When cubic ZrO2 is calculated with DFT-LDA, the G_Hill is 117.0 GPa, the Young's modulus (Voigt–Reuss–Hill average) is 306.6 GPa, the stiffness matrix element C11 is 573.5 GPa, the stiffness matrix element C12 is 118.2 GPa and the stiffness matrix element C44 is 72.30 GPa. As measured, it has a Young's modulus of 200 GPa (cubic, ceramic, 293 K), a C11 of 410 GPa (cubic, single crystal), a C12 of 110 GPa (cubic, single crystal, Y2O3-stabilised, 4-20 wt% Y2O3) and a C44 of 60 GPa (cubic, single crystal). As measured, ZrO2 (monoclinic, P21/c) has a shear modulus of 96.3 GPa (polycrystal, 298 K).
We ran GGA-PBE on CeCuGeH [P-3m1] (with the lattice vectors of CeCuSnH) and found that its G_Hill is 41.54 GPa, its Young's modulus (Voigt–Reuss–Hill average) is 95.02 GPa, its stiffness matrix element C11 is 112.4 GPa, its stiffness matrix element C12 is 15.67 GPa and its stiffness matrix element C13 is 20.16 GPa.
We ran MACE-MPA-0 (machine-learned potential) on CoAgNi2Ge4 [Pm] and found that its G_Hill is 39.37 GPa, its Young's modulus (Voigt–Reuss–Hill average) is 105.0 GPa, its polycrystalline Poisson's ratio ν (Hill average) is 0.334, its aggregate compressional wave velocity V_P is 4.425 km s⁻¹, its isotropic aggregate V_S is 2.211 km s⁻¹ and its Debye temperature from elastic wave velocities is 300.7 K.
When half-Heusler YNiBi is calculated with GGA-PBE, the G_Hill is 48.82 GPa, the Young's modulus (Voigt–Reuss–Hill average) is 121.7 GPa, the stiffness matrix element C11 is 162.3 GPa, the stiffness matrix element C12 is 38.67 GPa and the stiffness matrix element C44 is 41.66 GPa.